DFT results

crystal  symmetry  system  theory  remark  result  observed
tetragonal Pb₂CuMgO₄  P4/mmm, No. 123  -  MACE-MPA-0 (machine-learned potential)  -  volume 16.6 Å³/atom  -
rhombohedral InAlO$_{3}$  R-3c  -  SevenNet-l3i5 (machine-learned potential)  -  volume 10.3 Å³/atom  -
orthorhombic HfMoWTiO$_{8}$  Pmmm  ε$_{biax}$ = -2% in the (100) plane  PBE  doubtful  largest spin moment on one atom 0.000 μB; energy relative to the unstrained cell 28.59 meV/atom; spin polarisation near the Fermi level 54.80 %  -
KLaTi2O6  Pmm2  +5.4% shear strain between [001] and [010]  PBEsol  -  calculated smallest direct gap 1.916 eV  -
rhombohedral BiFeO$_{3}$  R3c  ε$_{biax}$ = -1% in the (0001) plane  WC  not the ground state  net magnetic moment 0.61 μB/atom  BiFeO3 (perovskite): saturation moment per atom 0.01 μB (in a saturating field, 5 K, weak ferromagnetism of canted antiferromagnet, epitaxial film, SQUID magnetometry)
cubic Mg$_{15}$Pr$_{6}$Fe$_{8}$C  Fm-3m  -  PBE  -  formation energy 0.27 eV/atom  -
cubic Ag$_{3}$AuCl$_{4}$  P-43m  -  GFN1-xTB (tight binding)  -  elastic constant C44 7.47 GPa; Poisson's ratio (Hill average) 0.440; longitudinal speed of sound in a polycrystal 3.188 km/s; transverse speed of sound in a polycrystal 1.046 km/s; elastic Debye temperature 117.0 K  -
cubic Au$_{4}$PbBi  F-43m  ε$_{biax}$ = +0.8% in the (001) plane  PBE  doubtful  energy relative to the unstrained cell 0.181 meV/atom  -